Calculated properties

When a Pd-for-Ni substitution (Pd_Ni) in NiLaN (P4_2/mmc) (x_Pd = 12.5%) is calculated with r2SCAN meta-GGA, the density of states within about 0.4 eV of the Fermi level is 0.454 states/eV per atom.

When OsLaRb2O6 (Fm-3m) is calculated with AM05, the density of states within about 0.4 eV of the Fermi level is 0.430 states/eV per atom.

We ran mBEEF on a Pt-for-Ir substitution (Pt_Ir) in Sn2Ir (Fm-3m) (1-in-8 replacement) and found that its density of states within about 0.4 eV of the Fermi level is 0.404 states/eV per atom.

When WC-type niobium(III) nitride (P-6m2) is calculated with vdW-DF-cx, the density of states within about 0.4 eV of the Fermi level is 0.156 states/eV per atom.

We ran HSE06 hybrid DFT on Ga4N2PAs (Cm) and found that its density of states within about 0.4 eV of the Fermi level is 0.064 states/eV per atom.

When Ta3NbCo2Si4 (C2) is calculated with r2SCAN meta-GGA, the density of states within about 0.4 eV of the Fermi level is 0.554 states/eV per atom, the shear modulus (Hill average) is 144.8 GPa, the Young's modulus (Hill average) is 360.7 GPa, the energy of mixing from Nb2CoSi2 and Ta2CoSi2 in the Immm structure is -0.830 meV/atom, the Poisson's ratio (Hill average) is 0.245 and the longitudinal speed of sound in a polycrystal is 6.434 km/s.

We ran HSE06 hybrid DFT on a neutral vacancy on the W sublattice (V_W) in Mo5W2Ta (I4/mmm) (supercell of 32 atoms) and found that its density of states within about 0.4 eV of the Fermi level is 0.474 states/eV per atom.

We ran r²SCAN+SOC on a Pd-for-Ta substitution (Pd_Ta) (site 1 of 2) in 6R-tantalum disulphide (R3m) (1-in-8 replacement) and found that its density of states within about 0.4 eV of the Fermi level is 0.509 states/eV per atom.

When a Zr-for-Ru substitution (Zr_Ru) in L12 Ru3Nb (1-in-24 replacement) is calculated with HSE12, the density of states within about 0.4 eV of the Fermi level is 0.738 states/eV per atom.

We ran HSE06 hybrid DFT on an Ag-for-Pd substitution (Ag_Pd) in PdSr3Ba (Pm-3m) (x_Ag = 25%) and found that its density of states within about 0.4 eV of the Fermi level is 0.723 states/eV per atom.

We ran r2SCAN meta-GGA on Al4PtCa (Cmcm) and found that its density of states within about 0.4 eV of the Fermi level is 0.289 states/eV per atom.

When neutral Cu in an interstitial position (Cu_i) in Ga6N5Sb (Pm) (supercell of 24 atoms) is calculated with DFT (PBEsol), the density of states within about 0.4 eV of the Fermi level is 0.123 states/eV per atom.